Crystal & Symmetry & Case & Theory & Remark & A$_{iso}$(¹³⁹La) [MHz] & Lanthanum-139 axial hyperfine parameter b (with A∥ = a + 2b) [MHz] \\
\hline
hexagonal La2O3 & P-3m1 & vacancy of O, charge -2, spin 1, on the O site with 4 La at a mean 2.39 Å, about C3v symmetry, nucleus: La with 7 O at 2.36 to 2.78 Å, 5.43 Å from the atom with the most spin, mean of 3 alike & DD-PBE0 on HSE06 geometries & hardly checked against measurements for such a metal; the orbital term is left out, and may be large; the isotropic part lacks core polarization & -7.75 & 1.18 \\